{"compound": "Ge5 S5 Se1 Sn1", "space_group": "P3m1", "system": "-4.5% (10-10) biaxial strain", "method": "PBEsol", "remark": "doubtful: the cells may differ in a second way, such as a distortion that only some of them made, so their differences needn't come from the stated change", "energy relative to the unstrained cell [meV/atom]": 20.75, "mean in-plane stress, positive in tension [GPa]": -4.433}
{"compound": "Lu1 Se2", "space_group": "Pma2", "method": "r²SCAN", "density [g/cm³]": 8.308, "mean distance to the nearest neighbour [Å]": 2.802, "lattice constant a [Å]": 8.162, "lattice constant b [Å]": 4.006, "lattice constant c [Å]": 8.139, "mean distance from the Lu site to its 9 nearest neighbours [Å]": 2.980}
{"compound": "Mn3IrRhSe8", "space_group": "Cm", "system": "at 4 GPa", "method": "LDA", "remark": "not the ground state", "magnetic moment [μB/atom]": 0.49}
{"compound": "Al3 As4 In2 P1", "space_group": "Imm2", "method": "GW (G0W0@HSE06)", "calculated smallest direct gap [eV]": 2.114}
{"compound": "Zr2Mo2C3N", "space_group": "R-3m", "method": "SCAN+rVV10", "calculated band gap [eV]": 0.00}
{"compound": "Ga2 Mn2 Se5", "space_group": "P-3m1", "method": "LDA", "remark": "not the ground state; without LO-TO splitting", "highest zone-center phonon [cm-1]": 287}
{"compound": "BaSCl", "space_group": "C2/m", "method": "PET-MAD-S 1.6 (machine-learned potential)", "volume [Å³/atom]": 29.7}
{"compound": "SnSeO5", "space_group": "C2/c", "method": "HSE06", "calculated band gap [eV]": 3.65}
{"compound": "As1 Bi2 P1 Sc4", "space_group": "P2/m", "system": "-2% (010) biaxial strain", "method": "PBEsol", "density of states within about 0.2 eV of the Fermi level [states/eV per atom]": 0.323, "energy relative to the unstrained cell [meV/atom]": 7.639, "mean in-plane stress, positive in tension [GPa]": -2.903}
{"compound": "Au3 Ta1 Te4", "space_group": "P-42m", "system": "-1% (001) biaxial strain", "method": "HSE06", "calculated band gap [eV]": 0.00}
{"compound": "In1 La2 O2", "space_group": "I4/mmm", "system": "+1.6% (001) biaxial strain", "method": "LDA", "remark": "doubtful: the average over energy may be far from the value at the Fermi level itself, and can even change the other way", "density of states within about 0.2 eV of the Fermi level [states/eV per atom]": 0.945}
{"compound": "Pb4 S1 Se4 Zn1", "space_group": "I4/m", "method": "r²SCAN", "volume [Å³/atom]": 27.0}
{"compound": "C1 Pd3", "space_group": "R-3c", "method": "r²SCAN", "volume [Å³/atom]": 13.2}
{"compound": "Hf1 Mn2 P2", "space_group": "I4/mmm", "method": "HSE06", "formation energy [eV/atom]": -0.19}
{"compound": "Co1 Ta1", "space_group": "Pm-3m", "system": "-2% (001) biaxial strain", "method": "r²SCAN", "remark": "not the ground state", "magnetic moment [μB/atom]": 0.92}
{"compound": "Mo1 O6 Y2", "space_group": "Ccce", "method": "PBEsol", "density [g/cm³]": 5.443, "mean distance to the nearest neighbour [Å]": 1.968, "lattice constant a [Å]": 5.415, "lattice constant b [Å]": 15.35, "lattice constant c [Å]": 5.427, "mean distance from the Y site to its 6 nearest neighbours [Å]": 2.325}